{"compound": "SnGe3S2Se2", "space_group": "Pm", "system": "(001) in-plane biaxial strain of -0.8%", "method": "rev-vdW-DF2", "strain energy Es [meV atom⁻¹]": 0.952, "⟨σ∥⟩ (tension positive) [GPa]": -0.725}
{"compound": "MoSi2-type Hf2Cu", "system": "(001) in-plane biaxial strain of +1.6%", "method": "SevenNet-l3i5 (machine-learned potential)", "strain energy Es [meV atom⁻¹]": 3.517, "⟨σ∥⟩ (tension positive) [GPa]": 1.837}
{"compound": "BiSb3SeTe5", "space_group": "Cm", "system": "(001) in-plane biaxial strain of -2%", "method": "PET-MAD-S 1.6+D3(BJ) (machine-learned potential)", "strain energy Es [meV atom⁻¹]": 5.464, "⟨σ∥⟩ (tension positive) [GPa]": -1.401}
{"compound": "Sr2ZrSnO6", "space_group": "I4/m", "system": "ε_[001] = -0.8%, uniaxial", "method": "MACE-MPA-0 (machine-learned potential)", "strain energy Es [meV atom⁻¹]": 0.723, "uniaxial tensile stress (negative in compression) [GPa]": -2.088}
{"compound": "ordered Mg0.2Zn0.8O", "space_group": "Cm", "system": "(100) in-plane biaxial strain of -3.6%", "method": "rigid-ion Morse (force field)", "strain energy Es [meV atom⁻¹]": 16.23, "⟨σ∥⟩ (tension positive) [GPa]": -6.034}
{"compound": "SnGeBi4Te8", "system": "2D form, in-plane εxx = εyy = +3.6%", "method": "DFT (PBE)", "strain energy Es [meV atom⁻¹]": 17.52, "average in-plane stress (tensile positive) [N/m]": 2.970}
{"compound": "CoNiGeSi", "space_group": "P21", "system": "(001) in-plane biaxial strain of +2%", "method": "PET-OMat-S (machine-learned potential)", "strain energy Es [meV atom⁻¹]": 6.518, "⟨σ∥⟩ (tension positive) [GPa]": 4.262}
{"compound": "β-Y2Si2O7", "system": "(100) in-plane biaxial strain of +1.6%", "method": "DFT (PBE)", "strain energy Es [meV atom⁻¹]": 3.842, "⟨σ∥⟩ (tension positive) [GPa]": 3.095}
{"compound": "ScAlO3", "space_group": "R3c", "system": "(0001) in-plane biaxial strain of -1.6%", "method": "rigid-ion Morse (force field)", "strain energy Es [meV atom⁻¹]": 8.045, "⟨σ∥⟩ (tension positive) [GPa]": -8.159}
{"compound": "PtSe2", "system": "2D form, uniaxial ΔL/L0 = +1.2% along the in-plane direction orthogonal to a shortest lattice vector", "method": "DFT (PBE)", "strain energy Es [meV atom⁻¹]": 1.079, "in-plane uniaxial stress (+ tensile, − compressive) [N/m]": 0.794}
{"compound": "ordered Ge0.5Si0.5C", "space_group": "P-6m2", "system": "+1.5% biaxial strain in (0001), no Poisson relaxation", "method": "r²SCAN+rVV10", "strain energy Es [meV atom⁻¹]": 13.56, "⟨σ∥⟩ (tension positive) [GPa]": 9.322}
{"compound": "hexagonal CsMgCl3", "space_group": "P63/mmc", "system": "(0001) in-plane biaxial strain of -4.5%", "method": "DFT (PBE)", "strain energy Es [meV atom⁻¹]": 16.32, "⟨σ∥⟩ (tension positive) [GPa]": -1.936}
{"compound": "LuLaTe6", "system": "2D form, in-plane εxx = εyy = +2.4%", "method": "DFT (PBE)", "strain energy Es [meV atom⁻¹]": 14.81, "average in-plane stress (tensile positive) [N/m]": 3.537}
{"compound": "In2GaAlN4", "space_group": "Pm", "system": "+3% biaxial strain in the (010) plane", "method": "GFN1-xTB (tight binding)", "strain energy Es [meV atom⁻¹]": 12.46, "⟨σ∥⟩ (tension positive) [GPa]": 4.412}
{"compound": "BaCaTi2O6", "space_group": "P4/mmm", "system": "+2.25% shear, axes [110] and [001]", "method": "rigid-ion Morse (force field)", "strain energy Es [meV atom⁻¹]": 2.282, "τ_shear [GPa]": 2.684}
{"compound": "SrPbTi2O6", "space_group": "Pmm2", "system": "(010) in-plane biaxial strain of -1.5%", "method": "CHGNet 0.3.0 (machine-learned potential)", "strain energy Es [meV atom⁻¹]": 2.598, "⟨σ∥⟩ (tension positive) [GPa]": -2.148}
{"compound": "K2Na2H4SeS3", "space_group": "Cm", "system": "+4.5% shear, axes [100] and [010]", "method": "DFT (r2SCAN)", "strain energy Es [meV atom⁻¹]": 1.912, "τ_shear [GPa]": 0.651}
{"compound": "β-Zr2N2S", "system": "ε_[1-100] = +1.5%, uniaxial", "method": "PET-MAD-S 1.6 (machine-learned potential)", "strain energy Es [meV atom⁻¹]": 1.459, "uniaxial tensile stress (negative in compression) [GPa]": 2.228}
{"compound": "InGa2AlO6", "space_group": "R3", "system": "+1% biaxial strain in (0001), no Poisson relaxation", "method": "DFT (PBE)", "strain energy Es [meV atom⁻¹]": 2.840, "⟨σ∥⟩ (tension positive) [GPa]": 4.708}
{"compound": "hexagonal-diamond Ge", "space_group": "P63/mmc", "system": "ε_[11-20] = +3%, uniaxial", "method": "PET-OMAD-S (machine-learned potential)", "strain energy Es [meV atom⁻¹]": 5.692, "uniaxial tensile stress (negative in compression) [GPa]": 2.633}
{"compound": "Ba2TiSnO6", "space_group": "P4/mmm", "system": "-2.4% biaxial strain in (100), no Poisson relaxation", "method": "hybrid DFT (HSE06)", "remark": "doubtful: it includes the strain energy of another functional's geometry", "strain energy Es [meV atom⁻¹]": -4.044}
{"compound": "LuYO3", "space_group": "P3m1", "system": "(0001) in-plane biaxial strain of +1%", "method": "DFT (PBE)", "strain energy Es [meV atom⁻¹]": 2.310, "⟨σ∥⟩ (tension positive) [GPa]": 2.755}
{"compound": "MgCu6Zn", "space_group": "P4/mmm", "system": "-0.8% biaxial strain in the (110) plane", "method": "CHGNet 0.3.0 (machine-learned potential)", "strain energy Es [meV atom⁻¹]": 0.709, "⟨σ∥⟩ (tension positive) [GPa]": -1.083}
{"compound": "RuCo2Cu", "space_group": "C2/m", "system": "+3.6% uniaxial strain along [010]", "method": "SevenNet-0 (machine-learned potential)", "remark": "not the ground state", "strain energy Es [meV atom⁻¹]": 5.284, "uniaxial tensile stress (negative in compression) [GPa]": 3.787}
{"compound": "SnSiC2", "space_group": "P-4m2", "system": "+1.6% biaxial strain in the (001) plane", "method": "DFT (PBE)", "strain energy Es [meV atom⁻¹]": 6.052, "⟨σ∥⟩ (tension positive) [GPa]": 4.560}
{"compound": "AlBN2", "space_group": "P3m1", "system": "(0001) in-plane biaxial strain of +3%", "method": "PET-MAD-S 1.6 (machine-learned potential)", "strain energy Es [meV atom⁻¹]": 25.26, "⟨σ∥⟩ (tension positive) [GPa]": 15.20}
{"compound": "Mn6SnBi", "space_group": "P-6m2", "system": "(11-20) in-plane biaxial strain of -1%", "method": "PET-OMat-S (machine-learned potential)", "strain energy Es [meV atom⁻¹]": 3.221, "⟨σ∥⟩ (tension positive) [GPa]": -3.703}
{"compound": "W2CoPtP2", "space_group": "Pmn21", "system": "(001) in-plane biaxial strain of -1.5%", "method": "PET-MAD-S 1.6 (machine-learned potential)", "strain energy Es [meV atom⁻¹]": 6.662, "⟨σ∥⟩ (tension positive) [GPa]": -5.349}
{"compound": "NiCu3", "space_group": "Cmmm", "system": "+2.4% biaxial strain in (100), no Poisson relaxation", "method": "EAM (force field)", "strain energy Es [meV atom⁻¹]": 13.55, "⟨σ∥⟩ (tension positive) [GPa]": 7.454}
{"compound": "PdNiSi2", "space_group": "Pmc21", "system": "+3% biaxial strain in (100), no Poisson relaxation", "method": "MACE-MPA-0 (machine-learned potential)", "strain energy Es [meV atom⁻¹]": 23.91, "⟨σ∥⟩ (tension positive) [GPa]": 8.810}
{"compound": "Ge4N4OS", "space_group": "Cm", "system": "ε_[010] = +1%, uniaxial", "method": "DFT (LDA)", "strain energy Es [meV atom⁻¹]": 0.611, "uniaxial tensile stress (negative in compression) [GPa]": 1.575}
{"compound": "MnFePtCo", "space_group": "P4mm", "system": "(100) in-plane biaxial strain of -2.4%", "method": "PET-OMat-S (machine-learned potential)", "strain energy Es [meV atom⁻¹]": 7.453, "⟨σ∥⟩ (tension positive) [GPa]": -3.206}